At the binary-encounter-Bethe (BEB) theory on Hartree-Fock orbitals with an ωB97M-V threshold level, gaseous Hf(SH)3 (name: tris(sulfanyl)hafnium) (remark: not checked against measurements; Hartree-Fock's electronic state may differ from DFT's) shows a Maxwellian-averaged ionization rate coefficient at an electron temperature of 2 eV of 8.3e-16 m³/s, a Maxwellian-averaged ionization rate coefficient at an electron temperature of 3 eV of 5.5e-15 m³/s, a Maxwellian-averaged ionization rate coefficient at an electron temperature of 5 eV of 3e-14 m³/s and a Maxwellian-averaged ionization rate coefficient at an electron temperature of 10 eV of 1.4e-13 m³/s.

At the binary-encounter-Bethe (BEB) theory on Hartree-Fock orbitals with an ωB97M-V threshold level, gaseous SF6 (name: sulfur hexafluoride) (remark: not checked against measurements; its ionization threshold is unsure) shows a Maxwellian-averaged ionization rate coefficient at an electron temperature of 2 eV of 7.5e-18 m³/s, a Maxwellian-averaged ionization rate coefficient at an electron temperature of 3 eV of 1.6e-16 m³/s, a Maxwellian-averaged ionization rate coefficient at an electron temperature of 5 eV of 2.3e-15 m³/s and a Maxwellian-averaged ionization rate coefficient at an electron temperature of 10 eV of 2.4e-14 m³/s.